First-principles data

When ethanethiol adsorbed on amorphous SiO2 with 4.1 OH per nm² (1.45 nm² cell) is calculated with transition-state theory on ωB97M-V//r²SCAN+rVV10 (remark: not checked against measurements; one patch of a glass that a learned potential made; the slab has a lower form), the Arrhenius E_des for intact molecular desorption at 250 °C is 0.68 eV, the log10 of the rate coefficient for molecular desorption in s⁻¹ at 150 °C is 8.0, the log10 of the rate coefficient for molecular desorption in s⁻¹ at 250 °C is 9.6, the log10 of the rate coefficient for molecular desorption in s⁻¹ at 350 °C is 10.6 and the log10 of the rate coefficient for molecular desorption in s⁻¹ at 450 °C is 11.3.